{"formula": "palladium vanadium fluoride (PdVF6)", "sg": "P-1, No. 2", "case": "T/K = 600", "xc": "r²SCAN+U", "median free path of the heat carriers [nm]": 11, "median heat-carrier speed [km/s]": 2.9, "median lifetime of heat-carrying phonons [ps]": 3.7}
{"formula": "LaSiBO5", "sg": "P3_1, No. 144", "case": "T/K = 300", "xc": "DFT (r2SCAN)", "median free path of the heat carriers [nm]": 34, "median heat-carrier speed [km/s]": 3.3, "median lifetime of heat-carrying phonons [ps]": 8.8}